GdAg24InAl6F48 (space group P1) by hybrid DFT (HSE06) => calculated least direct gap 2.83 eV
Be2GaAlAs2Te2 (space group Pm) by r²SCAN+rVV10 => shear modulus 43 GPa, Young's modulus 107 GPa